Simulation summary

crystal & case & method & remark & result \\
\hline
non-crystalline In–Ga–Zn oxide with [In]:[Ga]:[Zn] = 2:3:1 & O atom (bonded to 2 In, 1 Ga and 1 Zn; 2.88 Å from the defect) at interstitial H (charge -1; as a hydroxyl; nearest metals Ga at 2.4 Å, In at 2.6 Å, Ga at 2.6 Å, In at 3.0 Å and Zn at 3.1 Å) & LAK on r2SCAN geometries & such values missed their lab check; a learned potential made the glass; metals trap two of the electrons, and in HSE06 such forms are almost never as stable as charge +1 & oxygen-17 quadrupolar coupling C_Q 2.21 MHz \\
underdense amorphous InGaZnO4 of density 5.53 g/cm³ & O atom (neighbours Ga at 1.91 Å (which has 5 O), In at 2.22 Å (5 O), In at 2.24 Å (5 O), In at 2.26 Å (5 O); 2.45 Å from the defect) at an O vacancy holding one H (charge +1; as H on metal; the missing O was bonded to 3 In and 1 Ga; nearest metals Ga at 1.9 Å, In at 2.5 Å, In at 2.5 Å, In at 2.6 Å and Ga at 3.3 Å) & HSE06 on r2SCAN geometries & such values missed their lab check; a learned potential made the glass; the sign means little, as η is near 1 & oxygen-17 quadrupolar coupling C_Q 1.03 MHz; electric-field-gradient (EFG) asymmetry η 0.99 \\
amorphous In-Zn oxide (In:Zn = 1:1) & O atom (bonded to 4 Zn; 3.82 Å from the defect) at interstitial H (charge +1; as a hydroxyl; nearest metals Zn at 2.2 Å, Zn at 2.3 Å, In at 2.4 Å, Zn at 2.8 Å and In at 2.9 Å) & r2SCAN & such values missed their lab check; a learned potential made the glass & oxygen-17 quadrupolar coupling C_Q 2.72 MHz; electric-field-gradient (EFG) asymmetry η 0.21 \\
non-crystalline In–Ga–Zn oxide with [In]:[Ga]:[Zn] = 2:1:3 & O atom (bonded to 3 In and 1 Zn; 2.89 Å from the defect) at an O vacancy (charge +2; the missing O was bonded to 1 In, 1 Ga and 2 Zn; nearest metals Zn at 1.8 Å, In at 2.1 Å, Zn at 2.5 Å, Ga at 2.7 Å and Zn at 3.1 Å) & HSE06 on r2SCAN geometries & such values missed their lab check; a learned potential made the glass; includes a lasting rearrangement of the glass & oxygen-17 quadrupolar coupling C_Q -2.35 MHz \\
non-crystalline In–Ga–Zn oxide with [In]:[Ga]:[Zn] = 1:1:2 & O atom (bonded to 1 In, 1 Ga and 1 Zn; 3.01 Å from the defect) at an O vacancy (charge 0; the missing O was bonded to 2 In and 2 Zn; nearest metals Zn at 1.7 Å, In at 2.2 Å, In at 2.6 Å, Zn at 3.0 Å and Ga at 3.1 Å) & r2SCAN & such values missed their lab check; a learned potential made the glass & oxygen-17 quadrupolar coupling C_Q 7.00 MHz; electric-field-gradient (EFG) asymmetry η 0.41 \\
In2O3 (amorphous) & O atom (bonded to 4 In at 2.13 to 2.30 Å), sample 2, generated by quenching, no defect introduced & LAK on r2SCAN geometries & such values missed their lab check; a learned potential made the glass & oxygen-17 quadrupolar coupling C_Q 2.22 MHz \\
amorphous In-Ga-Zn oxide (In:Ga:Zn = 1:3:6) & O atom (bonded to 1 In, 1 Ga and 1 Zn; 1.69 Å from the defect) at interstitial H (charge -1; as a hydroxyl; nearest metals Ga at 2.3 Å, Zn at 2.4 Å, Zn at 2.7 Å, Zn at 2.8 Å and In at 3.0 Å) & r2SCAN & such values missed their lab check; a learned potential made the glass; metals trap two of the electrons, and in HSE06 such forms are almost never as stable as charge +1 & oxygen-17 quadrupolar coupling C_Q 2.84 MHz; electric-field-gradient (EFG) asymmetry η 0.87 \\
amorphous Ga-Zn oxide (Ga:Zn = 1:1) & O atom (bonded to 2 Ga and 1 Zn at 1.81 to 1.94 Å), defect-free, quenched sample 2 & LAK on r2SCAN geometries & such values missed their lab check; a learned potential made the glass & oxygen-17 quadrupolar coupling C_Q 5.39 MHz \\